Crystal  Symmetry  Case  Theory  Remark  Result
In4GaPSb4  R3m, no. 160  -  HISS  -  D(E) averaged from about 0.2 eV below to about 0.2 eV above E_F 0.035 states/eV per atom
YRuIr  Imma, no. 74  -  MS-PBEl  doubtful: the average over energy may be far from the value at the Fermi level itself, and can even change the other way  D(E) averaged from about 0.2 eV below to about 0.2 eV above E_F 0.927 states/eV per atom
Y2PbC  P6_3/mmc, no. 194  on the lattice of Y2SnC  r2SCAN  -  D(E) averaged from about 0.2 eV below to about 0.2 eV above E_F 0.357 states/eV per atom; Voigt–Reuss–Hill shear modulus 54.11 GPa; E_VRH 134.6 GPa; second-order elastic constant C11 161.7 GPa; second-order elastic constant C12 52.51 GPa; second-order elastic constant C13 47.98 GPa
CaHgGe  P4/nmm, no. 129  -  HSE06  -  D(E) averaged from about 0.2 eV below to about 0.2 eV above E_F 0.167 states/eV per atom
CoAl5  P4/mmm, no. 123  -  LDA  -  D(E) averaged from about 0.2 eV below to about 0.2 eV above E_F 0.417 states/eV per atom
4H-Ag  P63/mmc  +1% uniaxial strain along [11-20]  HSE06  -  D(E) averaged from about 0.2 eV below to about 0.2 eV above E_F 0.239 states/eV per atom; mean Fermi speed 15.75 10⁵ m/s
TaVSi2As2  P4mm  +3.6% biaxial strain in the (110) plane  r2SCAN  -  D(E) averaged from about 0.2 eV below to about 0.2 eV above E_F 0.242 states/eV per atom; ΔE vs. the undeformed cell 43.27 meV per atom; avg. in-plane stress (+ = tension) 11.56 GPa
RhNiAgIn3  Amm2, no. 38  -1% biaxial strain in the (001) plane  BEEF-vdW  -  D(E) averaged from about 0.2 eV below to about 0.2 eV above E_F 0.467 states/eV per atom; avg. in-plane stress (+ = tension) -1.599 GPa
ScTa5  C2/m, no. 12  -  r2SCAN  -  D(E) averaged from about 0.2 eV below to about 0.2 eV above E_F 1.269 states/eV per atom; Voigt–Reuss–Hill shear modulus 57.44 GPa; E_VRH 153.4 GPa; Hill-averaged Poisson ratio 0.335; longitudinal wave velocity of the polycrystalline aggregate 4.077 km s⁻¹; aggregate shear-wave velocity V_S 2.030 km s⁻¹
Ag2Ni5  I4/mmm, no. 139  -  r2SCAN  -  D(E) averaged from about 0.2 eV below to about 0.2 eV above E_F 0.994 states/eV per atom; spin polarization ratio near the Fermi energy -70.45 %; largest on-site spin moment 0.804 Bohr magnetons
USn  R-3m, no. 166  +2.4% uniaxial strain along [0001]  WC  -  D(E) averaged from about 0.2 eV below to about 0.2 eV above E_F 2.179 states/eV per atom; mean Fermi speed 2.406 10⁵ m/s; spin polarization ratio near the Fermi energy 53.27 %; largest on-site spin moment 1.757 Bohr magnetons
NbWMoS6  P3m1  -3% uniaxial strain along [11-20]  rVV10  -  D(E) averaged from about 0.2 eV below to about 0.2 eV above E_F 0.307 states/eV per atom; ΔE vs. the undeformed cell 10.32 meV per atom; uniaxial stress (tension positive) -6.008 GPa
Sc3CuAu  P2/m, no. 10  -  vdW-DF3-opt2  -  D(E) averaged from about 0.2 eV below to about 0.2 eV above E_F 1.068 states/eV per atom
Ge2HgS2Te  P-3m1, no. 164  -  PBEsol  -  D(E) averaged from about 0.2 eV below to about 0.2 eV above E_F 0.205 states/eV per atom
Ta2Mo4C3  C2/m, no. 12  -  PBEsol  -  D(E) averaged from about 0.2 eV below to about 0.2 eV above E_F 0.437 states/eV per atom
Co2Ti3Ge4  C2/m  -  BEEF-vdW  -  D(E) averaged from about 0.2 eV below to about 0.2 eV above E_F 0.674 states/eV per atom